First-principles data

HSE gives a N_O-P_Si pair in zircon-type hafnium(IV) silicate (ground-state configuration in each charge state) (remark: the supercell may bias an open shell's anisotropy; not checked against measurements) a transition level above the valence band top at a hydrostatic volume change of -1.5% (+1/0) of 1.678 eV, a transition level above the valence band top at a hydrostatic volume change of +1.5% (+1/0) of 1.723 eV, a transition level above the valence band top at -2% biaxial strain in the (001) plane (+1/0) of 1.660 eV, a transition level above the valence band top at +2% biaxial strain in the (001) plane (+1/0) of 1.718 eV, a transition level above the valence band top at -1% strain under uniaxial stress along [100] in the most favourable orientation (+1/0) of 1.704 eV and a transition level above the valence band top at +1% strain under uniaxial stress along [100] in the most favourable orientation (+1/0) of 1.718 eV.
optB88-vdW//rev-vdW-DF2 gives the reaction CH3CH2I* → C2H5* + I* on Mo(110) precovered with 2.3 (Cp) per nm² (1.75 nm² cell) (remark: not checked against measurements) a reaction energy (each species adsorbed separately) of -2.07 eV.
PBE0-D3(BJ)/SMD//B3LYP-D4 predicts that the aqueous GeH2(SiH3)-SiH3 + HF2⁻ reaction (Ge–Si cleavage, SiGe cluster model) (1 extra explicit H2O, etchant concentration 1 mol/L, direct, adduct-free) (remark: this method missed its lab check; the change with temperature is unreliable; with so few waters the barrier may be far off; ωB97M-V's barriers for Ge and SiGe are far above those from measured etch rates) has a log10 of the Eyring rate per bond in s⁻¹ (80 °C, 1 mol/L of etchant) of -12.3.
PBEsol at r2SCAN's lattice gives Si on Zr's site next to Sr on Zr's site in monoclinic ZrO2 (P21/c) (charge -2, C1 symmetry, local vibrational mode: the 3rd highest of 3, mainly a stretch of O-Si) (remark: its lab check passed, but had no case like this; the structure may be metastable in r2SCAN) a harmonic wavenumber of 835 cm-1.
r²SCAN gives a Zn atom (bonded to 5 O; 2.79 Å from the defect) at interstitial H (charge -1; as a hydroxyl; nearest metals In at 2.4 Å, In at 2.7 Å, In at 2.7 Å, In at 2.8 Å and Zn at 2.8 Å) in a-InZnO (In:Zn = 2:1) (remark: such values missed their lab check; a learned potential made the glass; the structure isn't a minimum in HSE06; it may ionize in a larger cell; metals trap two of the electrons, and in HSE06 such forms are almost never as stable as charge +1) a quadrupole coupling C_Q of ⁶⁷Zn of 12.5 MHz and a field-gradient asymmetry η of 0.55.
DLPNO-CCSD(T)/CBS//B3LYP-D4 plus ωB97M-V/SMD solvation gives the aqueous cleavage of the Ge-O bond of Ge(OH)3-OSiH3 (a cluster model of SiGe's oxide) by acid hydrolysis with H3O⁺ (no further explicit waters, etchant at 1 mol/L, associative path) (remark: this method missed its lab check; the change with temperature is unreliable; with so few waters the barrier may be far off) a log10 of the Eyring rate per bond in s⁻¹ (80 °C, 1 mol/L of etchant) of 2.9 and a log10 of the Eyring rate per bond in s⁻¹ (160 °C, 1 mol/L of etchant) of 3.5.
r2SCAN+rVV10 gives a surface O atom (bonded to 2 Al, and to Al of the adsorbate; accepting an H bond from O; level with the adsorbate-free surface's top heavy atom) beside the adsorbed product of the step O-AlMe2* + O → O-AlMe(CH2)* + OH (earlier: AlMe3 monomer binds at O-H and loses Me as CH4) on hydroxylated α-Al2O3(0001) surface with 15.3 bridging OH groups per nm² (coverage 0.73 × 10¹⁴ cm⁻²) (remark: the product may have lower forms) a shortest bond length O-Al of 1.80 Å, a longest bond length O-Al of 1.89 Å, a bond length O-Al (to the adsorbate) of 1.77 Å and a hydrogen-bond length from H to its acceptor (accepted from O) of 2.25 Å.
r2SCAN+rVV10 predicts that the etch step *Zn + *OH + HF(g) + HF(g) → *Zn-F + HF(g) + H2O(g) (HF turning OH into H2O, with a second HF as the proton's relay) on hydroxylated wurtzite ZnO(10-10), with 3.0 terminal OH, 3.0 bridging OH and 3.0 H2O per nm² (A_cell = 1.34 nm²) (remark: not checked against measurements; a barrierless path may exist; a higher saddle may lie on the way; the saddle covers only a later part of the step; the saddle covers only part of the step) has a reverse barrier (from the adsorbed products) of 0.18 eV.